r2SCAN meta-GGA gives an O atom (bonded to 3 Ga; 2.39 Å from the defect) at an O vacancy holding one H (charge +1; as H on metal; the missing O was bonded to 4 Ga; nearest metals Ga at 1.9 Å, Ga at 2.1 Å, Ga at 2.5 Å, Ga at 2.7 Å and Ga at 3.0 Å) in amorphous In-Ga-O with In:Ga = 1:5 (remark: not checked against measurements; a learned potential made the glass; the structure isn't a minimum in HSE06; includes a lasting rearrangement of the glass; without the cell's charged background, about 0.2 eV higher per unit of positive charge; with the core hole its sign may differ) an O 1s binding energy shift without final-state effects, relative to the O average in the defect-free film of 0.29 eV and an initial-state O 1s core-level binding energy shift relative to the same atom in the defect-free structure of 0.16 eV.

HSE06 on r2SCAN+rVV10 geometries gives 4-layer GaSe with AbbA BccB CbbC BccB stacking (site order: bottom to top, uppercase = anion) (remark: not checked against measurements) a ΔV (electrostatic potential averaged over atomic sites, layer 2 − layer 1, counted from the bottom) of -7.9 mV, a ΔV (electrostatic potential averaged over atomic sites, layer 3 − layer 2, counted from the bottom) of 1.1 mV and a ΔV (electrostatic potential averaged over atomic sites, layer 4 − layer 3, counted from the bottom) of -8.5 mV.

HSE06 ΔSCF on r2SCAN geometries gives the V_O–H_i complex in cubic Sc2O3 (charge -1, atom: O with 4 Sc at 2.02 to 2.12 Å, 2.3 Å from the defect) (remark: such values missed their lab check) an O 1s core-level shift relative to the perfect crystal of -0.45 eV.

DD-PBE0 on HSE06 geometries predicts that Sn on Hf's site next to W on Hf's site in monoclinic HfO2 (P21/c) (charge 0, spin 1, about C1 symmetry, nucleus: W with 7 O at 2.02 to 2.19 Å, part of the defect and with the most spin) (remark: transition-metal guests' couplings missed their lab check; the orbital term is left out, and may be large; the isotropic part lacks core polarization) has an anisotropic ¹⁸³W hyperfine coupling constant b (A∥ = a + 2b) of -9.64 MHz.

HSE06 hybrid DFT predicts that Ca,W-codoped polar orthorhombic HfO2 (Pca2₁) with 6.25% Ca and 6.25% W on the cation sites (fully relaxed Hf28Ca2W2O64 supercell, one special quasi-random structure) (remark: not checked against measurements) has an average high-frequency dielectric constant ε_∞ of 4.47.

rev-vdW-DF2 predicts that SiBr2I2* → SiBrI2* + Br* on the Mo/Si-terminated (110) surface of tetragonal MoSi2 (remark: not checked against measurements) has a reaction energy with each species adsorbed separately of -0.79 eV.

LAK on r2SCAN geometries predicts that an O atom (bonded to 3 Ga; 3.17 Å from the defect) at an O vacancy (charge 0; the missing O was bonded to 2 Ga; nearest metals Ga at 1.4 Å, Ga at 1.6 Å, Ga at 2.7 Å, Ga at 3.6 Å and Ga at 3.6 Å) in amorphous Ga2O3 (remark: such values missed their lab check; a learned potential made the glass) has a ¹⁷O quadrupole coupling constant (C_Q) of 4.53 MHz.

r2SCAN ΔSCF predicts that a Zn atom (neighbours O at 1.94, 1.98 and 1.99 Å; H at 1.64 Å; nearest metal Zn at 2.80 Å; 1.64 Å from the defect) at an O vacancy holding one H (charge -1; as H on metal; the missing O was bonded to 1 In and 3 Zn; nearest metals Zn at 1.9 Å, Zn at 2.0 Å, Zn at 2.1 Å, In at 2.2 Å and Zn at 3.1 Å) in amorphous In-Zn oxide (In:Zn = 1:3) (remark: not checked against measurements; a learned potential made the glass; it may ionize in a larger cell; metals trap two of the electrons, and in HSE06 such forms are almost never as stable as charge +1; without the cell's charged background, about 0.2 eV higher per unit of positive charge) has a ΔBE(Zn 2p) relative to the Zn mean in the defect-free film of 0.05 eV.

DFT (PBEsol) predicts that the band of the Si-O stretch of OH bonded to Si (mixed with the bend of OH bonded to Si; motion of the slab's own bonds; the higher in wavenumber of 2 such; one mode per cell) at the reacting site after the step O-H* + SiH3(NiPr2) → O-SiH3* + HNiPr2 on amorphous SiO2 with 4.1 OH per nm² (1.5 nm² cell) (remark: not checked against measurements; one small patch, and a learned potential made the glass; the product may have lower forms; rough, from few k-points) has an IR intensity per cell summed over both in-plane directions of 29 km/mol.

CCSD(T)//ωB97X-D3(BJ) predicts that the gas-phase oxygen transfer IrCl(CO)2 + N2O → IrOCl(CO)2 + N2 (remark: the same calculation in ωB97M-V missed its lab check on transition metals' reaction enthalpies; a ground state's spin is unsure; strong spin-orbit coupling is left out) has a heat of reaction ΔH at 298 K of -78.0 kJ/mol.

HSE06 ΔSCF on r2SCAN+rVV10 geometries predicts that an O atom (in CHO; bonded to C, and to Si of the surface) of reacted HCOOH (split into OH (on Si) and CHO (on N and Si)) on bare (0001) β-Si3N4 (coverage = 0.67/nm2) (remark: its lab check passed, but had no case like this; the surface is metastable, as it has a lower form; other products may be lower; less sure, as electrons probably drifted into a level that the hole pulls down) has a BE(O 1s) relative to E_vac of the surface prior to adsorption (single-line experimental calibration) of 539.07 eV.

r2SCAN meta-GGA gives substitutional P on a Ti site at the C54 TiSi2(001)/Ta-terminated WC-type TaN(0001) coincidence interface (substituting on the most open Ti site, one solute atom per 1.38 nm², matched at 7:19 surface cells, rotated by 4.2°, TaN strained by -1.2% and -1.8%, with a the shortest axis and c the longest) (remark: not checked against measurements; an idealized interface, with no sites tried inside the TaN; the host has moments that may be an artifact) a bulk-to-segregation-site energy difference for the solute, substitutional in bulk TiSi2 as reference (negative = exothermic segregation) of -3.43 eV.